First-principles data

| crystal | space group | functional | result |
|---|---|---|---|
| orthorhombic Pd5Zr | Cmmm, No. 65 | DFT (r2SCAN) | plasma energy ħω_p 4.06 eV; √⟨v_F²⟩ 5.90 ×10⁵ m/s; ρλ 18.4 ×10⁻¹⁶ Ω m²; smallest intraband plasma frequency 3.62 eV; Drude plasma energy (maximum over directions) 4.32 eV; best-axis ρλ 16.4 ×10⁻¹⁶ Ω m² |
| monoclinic Cl3CrCs | C2/c, No. 15 | r2SCAN+U+rVV10 shifted to the HSE06 gap | RI (long-wavelength limit) 1.73; ion-clamped dielectric constant 3.01; index of refraction at 589 nm 1.76; zero-frequency electronic birefringence Δn(0) 0.038; birefringence value (Δn) at λ = 589 nm 0.040; Abbe number 41 |
| orthorhombic Ba2GaInSe5 | Cmc21, No. 36 | r2SCAN+rVV10 | Ga quadrupolar coupling magnitude 13.9 MHz; frequency of the uppermost Ga NQR line 7.52 MHz |
| hexagonal Ba6PdSb2 | P-62m, No. 189 | r2SCAN+rVV10 | ρλ figure of merit along the worst transport axis 43.9 ×10⁻¹⁶ Ω m²; current spin polarization 12 % |
| tetragonal Ag2Cl4Sn | I41/amd, No. 141 | r2SCAN+rVV10 | mean Ag Bader volume 19.7 Å^3; mean Sn Bader volume 21.2 Å^3; mean Cl Bader volume 26.5 Å^3 |
| tetragonal AuGa2Sc5 | I4/mcm, No. 140 | DFT (r2SCAN) | λ_dip (reflectance) 420 nm; reflectivity at the dip 35 % |
| monoclinic IrLa4Te3 | P2/c, No. 13 | r2SCAN+rVV10 | per-atom electron population of the occupied Te(5s) states 1.6; band center ε_5s − E_F of occupied Te states -11.77 eV; per-atom electron population of the occupied Te(5p) states 4.5; band center ε_5p − E_F of occupied Te states -3.47 eV |
| PdSeS | C2/m | DFT (r2SCAN) | average Bader charge of Pd 0.30 e; average Bader charge of Se -0.09 e; average Bader charge of S -0.21 e |
| tetragonal CsF4MgRb | I4mm, No. 107 | r2SCAN shifted to the HSE06 gap | RI (long-wavelength limit) 1.48; ion-clamped dielectric constant 2.19; index of refraction at 589 nm 1.49; zero-frequency electronic birefringence Δn(0) 0.003; birefringence value (Δn) at λ = 589 nm 0.003; Abbe number 95 |
| rhombohedral ordered In0.25Al0.75BO3 | R32, No. 155 | DFT (r2SCAN) | shear elastic modulus 110 GPa; Young's modulus 281 GPa; Poisson's ratio 0.28; theoretical density 4.07 g/cm³; inverse volume compressibility 200 GPa; elastic anisotropy (universal index) 0.81 |
| cubic F6NiZr | Fm-3m, No. 225 | r2SCAN+U | EFG V_zz (Ni) 0.00 ×10²¹ V/m²; EFG V_zz (Zr) -0.01 ×10²¹ V/m²; η_Q(Zr) 0.00; Zr quadrupolar coupling magnitude 0.044 MHz; frequency of the uppermost Zr NQR line 0.013 MHz; EFG V_zz (F) 8.07 ×10²¹ V/m² |
| orthorhombic CdCuO4Pd | Imma, No. 74 | hybrid DFT (HSE06) | calculated smallest direct band-gap energy E_g,dir 2.24 eV |
| KLuMo2O8 | Pbcn | DFT (r2SCAN) | ΔE_hull 0.0 meV atom⁻¹; cohesive energy (E_coh) 5.88 eV per atom; theoretical density 4.86 g/cm³ |
| orthorhombic Al2Ti3Zn | Cmmm, No. 65 | DFT (r2SCAN) | mean Ti Bader volume 12.7 Å^3; mean Zn Bader volume 19.9 Å^3; mean Al Bader volume 18.9 Å^3 |
| monoclinic FeMnNb4O12 | P21, No. 4 | r2SCAN+U | elastic constant C11 254 GPa; elastic constant C12 128 GPa; elastic constant C13 98.4 GPa; elastic constant C22 224 GPa; elastic constant C23 115 GPa; elastic constant C33 211 GPa |
| triclinic C6H6Cl2CuN4 | P-1, No. 2 | r2SCAN+rVV10 | m_e* (DOS) 11 m_e; effective DOS N_c (T = 300 K) 9e+20 cm^-3; CB1–CB2 separation within the CBM spin channel 0.00 eV; energy of the opposite-spin conduction band minimum above the CBM 1.81 eV; effective mass of holes 9.9 m_e; valence-band density-of-states effective mass 7.3 m_e |